First-principles data

* Si(111) with one Cl on each top Si atom, etch step (*Si)3SiCl + F(g) → Si-F-Si, with the radical bridging the two atoms whose bond has parted (F• breaking the Si-Si back bond), 1.15 nm² supercell: r2SCAN+rVV10 (remark: not checked against measurements; the gas has taken charge in one state, which semilocal DFT tends to put too low) ΔE<sub>ads</sub> before reaction (negative if bound) -0.50 eV
* α-cristobalite SiO2(101) with 4.9 single silanols per nm², reaction O-VOCl2* + NH3 → O-VOCl(NH2)* + HCl (co-reactant's ligand exchange; following O-H* + VOCl3 → O-VOCl2* + HCl; the grafted V is bonded to one O of the surface), 1.63 nm² cell: ωB97M-V//r2SCAN+rVV10 (remark: not checked against measurements) adsorption energy of the reactant before it reacts (negative values mean binding) -0.86 eV, reaction energy from separated reactants to separated products 0.46 eV, reaction energy at the most stable site found, from separated reactants to separated products 0.31 eV, reaction energy to the adsorbed product state, referenced to the separated reactants, before desorption 0.03 eV, desorption energy E<sub>des</sub> (gaseous product) 0.43 eV
* H-covered Si<sub>0.5</sub>Ge<sub>0.5</sub>(100) surface (2×1, 1 H on each dimer atom), etch step (*Ge)(*Si)(*SiH)GeH + H2O(g) → (*Si)(*SiH)GeH(OH) + *GeH (H2O breaking the Ge-Ge back bond), at the reacting Ge, whose initial neighbours H, Si, Si and Ge sit at 1.54, 2.40, 2.46 and 2.44 Å, with cleavage of the 2.44 Å bond, lateral cell area 1.22 nm²: rev-vdW-DF2//r2SCAN+rVV10 (remark: not checked against measurements; one random arrangement of the alloy) ΔE<sub>ads</sub> prior to reaction (< 0 when bound) -0.23 eV, reaction energy from separated reactants to product 0.85 eV
* β-Si<sub>3</sub>N<sub>4</sub>(0001) surface with 6.0 NH<sub>2</sub>/nm² and 6.0 NH/nm², reaction N-H* + Ga(NMe2)3 → N-Ga(NMe2)2* + HNMe2 (first ligand exchange), cell area 1.50 nm²: r2SCAN+rVV10 (remark: not checked against measurements) ΔE<sub>ads</sub> of the pre-reaction complex (negative when bound) -1.23 eV, reaction energy from separated reactants to separated products -0.41 eV, reaction energy from separated reactants to separated products at the most favorable site found -0.84 eV, ΔE<sub>rxn</sub> from separated reactants to products still adsorbed on the surface -1.66 eV, desorption energy of the gaseous byproduct 1.25 eV
* otherwise H-covered 3C-SiC(001)-2×1, reaction C2H4(g) → C2H4* (addition to dangling bonds; one C atom bonds to the bare site) at a bare Si atom, a neighbouring Si bears H, 1.52 nm² cell: ωB97M-V//r2SCAN+rVV10 (remark: not checked against measurements) adsorption energy of the reactant before it reacts (negative values mean binding) -0.25 eV, reaction energy relative to the separated reactants -0.89 eV
* clean GaSb(110), reaction AsH2C(CH3)3(g) → AsHC(CH3)3* + H* (dissociative adsorption; AsHC(CH3)3 goes to the Ga atom and H to the Sb atom) at two bonded surface atoms (bare Ga and bare Sb), 1.58 nm² cell: ωB97M-V//r2SCAN+rVV10 (remark: not checked against measurements) adsorption energy of the reactant before it reacts (negative values mean binding) -1.04 eV, reaction energy relative to the separated reactants -0.73 eV
* Ge(100)-(2×1):Cl with one Cl per dimer atom, etch step (*Ge)2(*GeCl)GeCl + HF(g) → (*Ge)2GeClF + *GeHCl (HF breaking the Ge-Ge dimer bond), cell area 1.28 nm²: HSE06-D3(BJ)//r2SCAN+rVV10 (remark: not checked against measurements) ΔE<sub>ads</sub> prior to reaction (< 0 when bound) -0.24 eV
* α phase of the clean GaAs(001)-c(4×4) surface, reaction AsH2C(CH3)3(g) → AsHC(CH3)3* + H* (dissociative adsorption; AsHC(CH3)3 goes to the Ga atom and H to the As atom) at the two atoms of one dimer (bare Ga and bare As), middle dimer of the dimer group, 1.28 nm² slab cell: rev-vdW-DF2//r2SCAN+rVV10 (remark: not checked against measurements) adsorption energy of the reactant before it reacts (negative values mean binding) -0.91 eV, reaction energy relative to the separated reactants -0.69 eV
* GaN(0001), with three F for every four top Ga atoms, ligand transfer F* + TiCl4 → Cl* + TiFCl3, which hands Cl to a top Ga atom (originally bonded to 3 N and 3 F), 1.40 nm² cell: r2SCAN+rVV10 (remark: not checked against measurements; other bonds change too; the polar slab has an unscreened field) ΔE<sub>ads</sub> before reaction (negative if bound) -2.59 eV, reaction energy from the separated reactants to the separated products -0.57 eV, reaction energy to the adsorbed products, referenced to the separated reactants, excluding desorption -2.05 eV, desorption energy of the product molecule 1.49 eV